Computed values

- Ir2Ba3NaO9 (P63/mmc, no. 194): DFT (r2SCAN) number of 5p electrons per barium atom in filled states 5.9, occupied Ba 5p band center relative to the valence band maximum -11.97 eV, number of 5d electrons per iridium atom in filled states 6.2, occupied Ir 5d band center relative to the valence band maximum -5.21 eV, number of 2p electrons per oxygen atom in filled states 5.0, occupied O 2p band center relative to the valence band maximum -3.37 eV
- CoY2Ge (Amm2, no. 38): DFT (r2SCAN) L* value 76, CIELAB red-green coordinate a* -2, CIELAB b* (+ yellow, − blue) 3, C* 4